Simulation summary

rev-vdW-DF2 run on C₂H₂/IrAl(110) adsorption system (Al/Ir-terminated, 15.6 Al/nm² preadsorbed), surface cell area 1.02 nm² finished: Δφ on adsorption = -0.35 eV, highest harmonic vibrational frequency of the adsorbate = 3027 cm⁻¹
r²SCAN run on In-Ga-Zn oxide (amorphous, 1:4:1 metal atomic ratio), O atom (bonded to 2 Ga and 1 Zn; 3.91 Å from the defect) at interstitial H (charge -1; as a hydroxyl; nearest metals Ga at 2.3 Å, Ga at 2.4 Å, Ga at 2.6 Å, Ga at 2.7 Å and Ga at 2.8 Å) (remark: not checked against measurements; a learned potential made the glass; metals trap two of the electrons, and in HSE06 such forms are almost never as stable as charge +1; includes a lasting rearrangement of the glass; without the cell's charged background, about 0.2 eV higher per unit of positive charge; with the core hole its sign may differ) finished: O 1s XPS binding energy shift (initial-state approximation) referenced to the mean of all O sites in the defect-free film = 0.02 eV, initial-state contribution to the O 1s binding energy shift, referenced to the same atom with no defect present = -0.02 eV